Formula; Symmetry; Functional; Result
Hf2TaCo; P4/mmm; r²SCAN; "total DOS at the Fermi energy calculated with SOC 0.78 per eV per atom; cohesive energy including spin-orbit coupling 6.18 eV/atom"
AsTe2; Pnma; r2SCAN+rVV10; total DOS at the Fermi energy calculated with SOC 0.32 per eV per atom
tetragonal Pd2AlSn; P4/mmm, no. 123; r²SCAN; total DOS at the Fermi energy calculated with SOC 0.25 per eV per atom
orthorhombic NiSn4; Fddd, no. 70; r²SCAN; total DOS at the Fermi energy calculated with SOC 0.43 per eV per atom
monoclinic CeNp2Zr3N6; C2/m, no. 12; r²SCAN; total DOS at the Fermi energy calculated with SOC 0.54 per eV per atom
cubic ScAu2Sn; Fm-3m, no. 225; r²SCAN; total DOS at the Fermi energy calculated with SOC 0.34 per eV per atom
trigonal SrYAu2Ga2; P-3m1, no. 164; r²SCAN; total DOS at the Fermi energy calculated with SOC 0.47 per eV per atom
rhombohedral LaMgPt2; R-3m, no. 166; r²SCAN; "total DOS at the Fermi energy calculated with SOC 0.33 per eV per atom; cohesive energy including spin-orbit coupling 4.97 eV/atom"
KLiI2Br6; P1; r2SCAN+rVV10; total DOS at the Fermi energy calculated with SOC 0.11 per eV per atom
tetragonal Th5PSe4; I4/mmm, no. 139; r2SCAN+rVV10; total DOS at the Fermi energy calculated with SOC 0.63 per eV per atom
Ti3VPt12; P4/mmm; r²SCAN; "total DOS at the Fermi energy calculated with SOC 0.36 per eV per atom; cohesive energy including spin-orbit coupling 5.82 eV/atom"
trigonal PbAlTeO6; P-31c, no. 163; r²SCAN; total DOS at the Fermi energy calculated with SOC 0.24 per eV per atom
orthorhombic CaEuAu2Ge2; Imm2, no. 44; r²SCAN; total DOS at the Fermi energy calculated with SOC 0.42 per eV per atom
monoclinic TaNiS3; P21/m, no. 11; r2SCAN+rVV10; "total DOS at the Fermi energy calculated with SOC 0.43 per eV per atom; cohesive energy including spin-orbit coupling 5.23 eV/atom"
CoSn8; P-62m; r²SCAN; total DOS at the Fermi energy calculated with SOC 0.54 per eV per atom
orthorhombic CaRuSn2; Cmcm, no. 63; r²SCAN; total DOS at the Fermi energy calculated with SOC 0.52 per eV per atom
hexagonal La6NiSn2; P-62m, no. 189; r²SCAN; total DOS at the Fermi energy calculated with SOC 0.83 per eV per atom
rhombohedral MgTiNi2Sn2; R3m, no. 160; r²SCAN; total DOS at the Fermi energy calculated with SOC 0.68 per eV per atom
monoclinic V3PtN; C2/m, no. 12; r²SCAN; "total DOS at the Fermi energy calculated with SOC 0.76 per eV per atom; cohesive energy including spin-orbit coupling 5.61 eV/atom"
cubic PuPt5; F-43m, no. 216; r²SCAN; total DOS at the Fermi energy calculated with SOC 0.71 per eV per atom
tetragonal RhIrAl2; P4/mmm, no. 123; r²SCAN; "total DOS at the Fermi energy calculated with SOC 0.26 per eV per atom; cohesive energy including spin-orbit coupling 5.80 eV/atom"
monoclinic BaPtAuSb2; P21/m, no. 11; r2SCAN+rVV10; total DOS at the Fermi energy calculated with SOC 0.48 per eV per atom
RbAmSe4; P4/nbm; r2SCAN+rVV10; total DOS at the Fermi energy calculated with SOC 0.58 per eV per atom
tetragonal ScTiPt6; P4/mmm, no. 123; r²SCAN; "total DOS at the Fermi energy calculated with SOC 0.48 per eV per atom; cohesive energy including spin-orbit coupling 5.96 eV/atom"